Computed values

formula; space group; system; method; remark; hole mass (harmonic mean over directions) [m_e]
h-BN; P63/mmc; -1% biaxial strain in the (0001) plane; DFT (LDA); doubtful; 1.091
Hf₂N₂S; P6₃/mmc; biaxially strained by -3% in the (0001) plane; r²SCAN+rVV10; -; 0.427
Mg₂SiGeO₆; Cm; -; DFT-PBEsol; -; 2.726
MgCdSn₂O₄; Pm; -; DFT-PBE; -; 1.867